formula, system, functional, remark, result
amorphous InGaZnO4 (cooled at 3 K/ps), "Ga atom (bonded to 4 O; 3.51 Å from the defect) at interstitial H (charge -1; as a hydroxyl; nearest metals Ga at 2.4 Å, In at 2.5 Å, Zn at 2.6 Å, In at 2.6 Å and Ga at 3.5 Å)", LAK on r²SCAN geometries, "such values missed their lab check; a learned potential made the glass; metals trap two of the electrons, and in HSE06 such forms are almost never as stable as charge +1; includes a lasting rearrangement of the glass", ⁷¹Ga quadrupole coupling constant (C_Q) -15.6 MHz
Ga2O3 (amorphous), "Ga atom (bonded to 6 O; 3.85 Å from the defect) at an O vacancy (charge 0; the missing O was bonded to 4 Ga; nearest metals Ga at 1.4 Å, Ga at 2.0 Å, Ga at 2.1 Å, Ga at 2.2 Å and Ga at 3.4 Å)", HSE06 on r²SCAN geometries, such values missed their lab check; a learned potential made the glass, ⁷¹Ga quadrupole coupling constant (C_Q) -11.1 MHz
amorphous indium gallium zinc oxide with an atomic ratio of In:Ga:Zn = 2:2:1, "Ga atom (bonded to 5 O at 1.87 to 2.14 Å), defect-free, quenched sample 6", r²SCAN with semicore states, such values missed their lab check; a learned potential made the glass, ⁷¹Ga quadrupole coupling constant (C_Q) -12.2 MHz
amorphous indium gallium zinc oxide with an atomic ratio of In:Ga:Zn = 1:3:2, "Ga atom (bonded to 4 O; 3.49 Å from the defect) at an O vacancy holding two H (charge +2; as one H on metal and a hydroxyl; the missing O was bonded to 1 In, 1 Ga and 2 Zn; nearest metals Ga at 1.7 Å, Zn at 2.1 Å, Zn at 2.3 Å, In at 2.8 Å and Ga at 3.5 Å)", LAK on r²SCAN geometries, "such values missed their lab check; a learned potential made the glass; the sign means little, as η is near 1", ⁷¹Ga quadrupole coupling constant (C_Q) 13.6 MHz
amorphous Ga-Zn oxide (Ga:Zn = 1:2), "Ga atom (bonded to 5 O; to 4 O without the defect; 3.68 Å from the defect) at interstitial H (charge -1; as H on metal; nearest metals Ga at 1.6 Å, Zn at 1.8 Å, Zn at 2.8 Å, Ga at 2.9 Å and Ga at 2.9 Å)", LAK on r²SCAN geometries, such values missed their lab check; a learned potential made the glass; usually not the lowest form at this charge, ⁷¹Ga quadrupole coupling constant (C_Q) 15.6 MHz
amorphous In-Ga-Zn oxide (In:Ga:Zn = 1:3:6), "Ga atom (bonded to 4 O; 2.50 Å from the defect) at interstitial H (charge +1; as a hydroxyl; nearest metals Zn at 2.4 Å, Ga at 2.4 Å, Ga at 2.5 Å, Ga at 2.5 Å and Zn at 2.6 Å)", LAK on r²SCAN geometries, such values missed their lab check; a learned potential made the glass; includes a lasting rearrangement of the glass, ⁷¹Ga quadrupole coupling constant (C_Q) 22.6 MHz
amorphous ternary oxide containing gallium and zinc in a mole ratio of 5 to 1, "Ga atom (bonded to 5 O; 3.46 Å from the defect) at an O vacancy holding two H (charge 0; as two H on metals; the missing O was bonded to 2 Ga and 2 Zn; nearest metals Zn at 1.8 Å, Ga at 2.0 Å, Ga at 2.1 Å, Zn at 2.3 Å and Ga at 3.3 Å)", r²SCAN, such values missed their lab check; a learned potential made the glass, ⁷¹Ga quadrupole coupling constant (C_Q) -30.5 MHz; asymmetry ηQ of the quadrupole coupling tensor 0.66